| formula | space group | case | theory | remark | result |
|---|---|---|---|---|---|
| IrB3 | P-6m2 | neutral B vacancy (6-fold site), 72-atom cell | GGA-PBEsol | - | density of states within about 0.4 eV of the Fermi energy 0.409 states/eV per atom |
| La3ZnIn2 | P-3m1 | - | r²SCAN | - | a 5.525 Å; c lattice constant 13.53 Å; theoretical density 6.607 g/cm^3; mean nearest-neighbour distance 3.338 Å; smallest interatomic separation 3.309 Å |
| tetragonal AlNbRh2 | P4/mmm | - | PET-OMat-S (machine-learned potential) | - | cell volume per atom 14.8 A^3/atom |
| orthorhombic Al2BaIn2Ir | Pmc2_1 | - | PET-OMat-S (machine-learned potential) | - | polycrystalline transverse sound velocity 2.022 km/s; Debye temperature derived from elastic moduli 232.4 K |
| tetragonal GaMg3Y4 | P4/mmm | indium at the magnesium position (InMg) (next to 6 Mg and 8 Y), 1 of 12 replaced | HSE | - | density of states within about 0.4 eV of the Fermi energy 0.632 states/eV per atom |
| rhombohedral Al6Cu7(10-11) surface | R-3m | slab thickness = 8.3 Å | HSE | - | calculated bandgap 0.00 eV |
| monoclinic ordered Rb0.5K1.5AgSb | Pm | neutral vacancy on the potassium sublattice (VK) (site 3 of 3), periodic cell with 32 atoms | GGA-PBEsol | doubtful: the moment doesn't fit the electron count, so bands are partly filled on this k-mesh | net spin magnetic moment per cell 0.579 μB; largest atomic spin magnetic moment 0.078 μB |
| beta-TaNO | P21/c | (110) surface, 3.5 Å film | GGA-PBEsol | - | E_vac − E_CBM 4.04 eV |